Computed values

NbTaCrO₆ (space group P4₂nm) by r2SCAN+U shifted to the HSE06 gap => calculated E_onset − Eg 0.30 eV, energy at which direct absorption first reaches 10 per micrometre 2.19 eV, α at 589 nm (direct transitions only) 7.4 per μm, ideal solar conversion efficiency of a 0.5 micron thick PV cell without phonon-assisted absorption 25.1 %
IrNi₈Y₃ (space group R-3m) by r2SCAN => compression modulus 154 GPa
LaLi₂NaAs₂ (space group P-3m1) by r2SCAN => number of 5d electrons per lanthanum atom in filled states 1.9, number of 4f electrons per lanthanum atom in filled states 0.2, La 4f-band center vs. VBM (occupied states) -1.13 eV, number of 4s electrons per arsenic atom in filled states 1.6, As 4s-band center vs. VBM (occupied states) -9.72 eV, number of 4p electrons per arsenic atom in filled states 4.4
GdHI₂ (space group P6₃/mmc) by r2SCAN+rVV10 => energy above the convex hull 0.0 meV atom⁻¹, cohesion energy 3.77 eV atom⁻¹, ρ 6.33 g/cm³, ΔHf (incl. SOC) -1.376 eV atom⁻¹
Pd₃K₂S₄ (space group Fddd) by r2SCAN shifted to the HSE06 gap => calculated E_onset − Eg 0.10 eV, energy at which direct absorption first reaches 10 per micrometre 2.43 eV, α at 589 nm (direct transitions only) 0.00 per μm, ideal solar conversion efficiency of a 0.5 micron thick PV cell without phonon-assisted absorption 15.5 %
PdSrBa₃ (space group Pmn2₁) by r2SCAN+rVV10 => magnetic polarization J 0.014 T, spin polarisation P(EF) -12 %
CeK₂I₂Cl₄ (space group C2/m) by r2SCAN+rVV10 => principal EFG component Vzz at the I site 11.5 ×10²¹ V/m², electric field gradient asymmetry η at the iodine nucleus 0.17, I quadrupolar coupling magnitude 192 MHz, highest NQR transition frequency for I 57.2 MHz, principal EFG component Vzz at the Cl site 2.16 ×10²¹ V/m², electric field gradient asymmetry η at the chlorine nucleus 0.19
PdNiTi₄ (space group P4/mmm) by r2SCAN => D(EF) 0.62 per eV per atom
CuRhTi₂ (space group I4/mmm) by r2SCAN => real permittivity ε′ at 633 nm -2.4, dielectric loss factor ε″ at 633 nm wavelength 14
Mg₂SBr₂ (space group P-3m1) by r2SCAN+rVV10 => in-plane electron effective mass m*ab 0.37 m0, electron effective mass along the c axis 1.0 m0
W₅O₁₉P₂ (space group P2₁) by r2SCAN+U => shortest P–O bond length 1.52 Å, shortest W–O bond length 1.81 Å
CuSrAsF (space group P4/nmm) by r2SCAN => stiffness matrix element C11 132 GPa, stiffness matrix element C12 33.4 GPa, stiffness matrix element C13 51.7 GPa, stiffness matrix element C33 80.1 GPa, stiffness matrix element C44 42.2 GPa, stiffness matrix element C66 29.1 GPa